Computed values

Al6P5As (Pmm2) by DFT (PBE) → cell parameter a 3.920 Å, lattice constant b 11.77 Å, c-axis lattice parameter 5.536 Å, calculated density 2.547 g/cm3, average nearest-neighbor distance 2.391 Å, average distance from As to its 4 nearest neighbors 2.456 Å
TiVCu3In3 (#99) by DFT (PBEsol) → cell parameter a 4.252 Å, c-axis lattice parameter 7.066 Å
Sc4AlN5 (#166), indium-on-aluminum substitution, site fraction 1/4 by DFT (PBE) → cell parameter a 3.168 Å, c-axis lattice parameter 38.52 Å, mean distance between the dopant and its 6 nearest neighbours 2.264 Å, change in average atomic volume 2.196 %
MgHfB4 (#47) by DFT (r2SCAN) → cell parameter a 3.119 Å, lattice constant b 3.477 Å, c-axis lattice parameter 5.367 Å